Simulation summary

Q: What does HSE06 give for the (001) face of cesium ytterbium iodide (CsYbI3) (Pnma) (t_film = 4.2 Å) (remark: 4f levels left out)?
A: The theoretical smallest direct gap is 4.058 eV.

Q: What does PBEsol+SOC give for Co substituting for Ru (CoRu) (site 4 of 9) in intermetallic Ru9Ir5 (P3m1) (11.1% Co-doped) (remark: doubtful)?
A: The net spin moment of the cell is 1.511 μB.

Task: estimate the PBEsol result for Ta substituting for vanadium (Ta_V) (site 2 of 3) in barium vanadium oxide (Ba2V3O9) (P21) (1/6 substitution).
Answer: substitution energy -0.40 eV

Task: estimate the r²SCAN result for W substituting for Ga (WGa) in SC16 GaAs (1/16 substitution) (remark: doubtful: the moment doesn't fit the electron count, so bands are partly filled on this k-mesh).
Answer: net spin moment of the cell 1.592 μB and largest spin moment on one atom 1.340 μB

Q: What does r²SCAN give for tantalum niobium nitride (TaNb3N4) (Pmm2)?
A: The density of states within about 0.4 eV of the Fermi level is 0.186 states/eV per atom.

Task: estimate the HSE06 result for Mn2GeS4 (I41/amd) (remark: doubtful: the run may have ended in a false, metastable or unconverged electronic or spin state).
Answer: largest spin moment on one atom 2.880 μB
Experimentally, Mn2GeS4 (orthorhombic, Pnma) has an ordered moment of 4.7 μB (for Mn, 4.2 K).

Q: What does r²SCAN give for intermetallic FeIr6Pt (P4/mmm)?
A: The density of states within about 0.4 eV of the Fermi level is 1.024 states/eV per atom, the spin polarisation near the Fermi level is 14.98 % and the largest spin moment on one atom is 3.222 μB.

Q: What does r2SCAN-L give for Ir substituting for Co (IrCo) in intermetallic LaCoAl (Pbcm) (1/8 substitution) (remark: doubtful: it includes the strain energy of another functional's geometry)?
A: The substitution energy is -1.52 eV.